Simulation summary

r²SCAN+U predicts that rhombohedral Cu$_{2}$FeSc$_{3}$O$_{7}$ (space group No. 160) has a ρ of 4.47 g/cm^3 and an E$_{compound}$ − E$_{competing}$ phases of 19 meV atom⁻¹.
r²SCAN+rVV10 gives Bi2Sb3P3 (space group C2/c) a ρ of 6.40 g/cm^3, an E$_{compound}$ − E$_{competing}$ phases of 34 meV atom⁻¹, an E$_{coh}$ per atom of 2.99 eV per atom and a DOS at the Fermi level of 0.05 per eV per atom.
r²SCAN+rVV10 predicts that monoclinic Cu$_{2}$Hg$_{2}$SiSe$_{5}$ (space group No. 5) has a ρ of 6.76 g/cm^3, an E$_{compound}$ − E$_{competing}$ phases of 16 meV atom⁻¹ and an E$_{coh}$ per atom of 3.11 eV per atom.
r²SCAN+rVV10 predicts that orthorhombic V$_{3}$Te$_{2}$Se (space group No. 51) has a ρ of 6.40 g/cm^3, an E$_{compound}$ − E$_{competing}$ phases of 15 meV atom⁻¹ and an E$_{coh}$ per atom of 4.51 eV per atom.
r2SCAN predicts that LiTi2VN4 (space group I-4m2) has a ρ of 4.89 g/cm^3, an E$_{compound}$ − E$_{competing}$ phases of 36 meV atom⁻¹, an E$_{coh}$ per atom of 5.87 eV per atom and a DOS at the Fermi level of 0.34 per eV per atom.
r²SCAN+rVV10 predicts that orthorhombic MnTa$_{9}$Nb$_{2}$S$_{6}$ (space group No. 28) has a ρ of 11.10 g/cm^3, an E$_{compound}$ − E$_{competing}$ phases of 91 meV atom⁻¹, an E$_{coh}$ per atom of 6.83 eV per atom and a DOS at the Fermi level of 0.46 per eV per atom.
r²SCAN+rVV10 predicts that hexagonal ScWP$_{2}$ (space group No. 186) has a ρ of 7.35 g/cm^3, an E$_{compound}$ − E$_{competing}$ phases of 137 meV atom⁻¹, an E$_{coh}$ per atom of 5.86 eV per atom and a DOS at the Fermi level of 0.04 per eV per atom.
r2SCAN predicts that monoclinic HgAs$_{2}$S$_{4}$ (space group No. 5) has a ρ of 4.36 g/cm^3, an E$_{compound}$ − E$_{competing}$ phases of 31 meV atom⁻¹ and an E$_{coh}$ per atom of 2.71 eV per atom.
r²SCAN+U gives triclinic CaAgVO$_{4}$ (space group No. 2) (spin polarization neglected) a ρ of 4.67 g/cm^3.
r²SCAN+rVV10 predicts that Pt2ScInTe5 (space group P-3m1) has a ρ of 8.41 g/cm^3, an E$_{compound}$ − E$_{competing}$ phases of 21 meV atom⁻¹, an E$_{coh}$ per atom of 4.23 eV per atom and a DOS at the Fermi level of 0.21 per eV per atom.
r²SCAN+U+rVV10 predicts that orthorhombic Ni$_{2}$Al$_{2}$O$_{5}$ (space group No. 51) has a ρ of 5.03 g/cm^3 and an E$_{compound}$ − E$_{competing}$ phases of 36 meV atom⁻¹.
r²SCAN+rVV10 gives GeIr2O7 (space group C2221) a ρ of 9.33 g/cm^3, an E$_{compound}$ − E$_{competing}$ phases of 63 meV atom⁻¹, an E$_{coh}$ per atom of 5.03 eV per atom and a DOS at the Fermi level of 0.29 per eV per atom.
r2SCAN predicts that orthorhombic GaCr$_{2}$VN$_{2}$ (space group No. 63) has a ρ of 6.46 g/cm^3, an E$_{coh}$ per atom of 4.74 eV per atom and a DOS at the Fermi level of 0.208 per eV per atom.
r²SCAN+rVV10 gives orthorhombic Li$_{2}$HfTeO$_{6}$ (space group No. 34) a ρ of 6.20 g/cm^3, an E$_{compound}$ − E$_{competing}$ phases of 30 meV atom⁻¹ and an E$_{coh}$ per atom of 5.30 eV per atom.
r2SCAN gives monoclinic Tl$_{2}$O(O$_{2}$) (space group No. 12) a ρ of 6.80 g/cm^3 and an E$_{coh}$ per atom of 2.94 eV per atom. In experiments on Tl2O(O2) (Ia-3), the density is 10.19 g/cm³ (black oxide) and the cohesive energy is 3.12 eV per atom (heats of formation).
r2SCAN gives TiV5Ga2 (space group P42/mcm) a ρ of 6.39 g/cm^3, an E$_{coh}$ per atom of 4.48 eV per atom and a DOS at the Fermi level of 0.844 per eV per atom.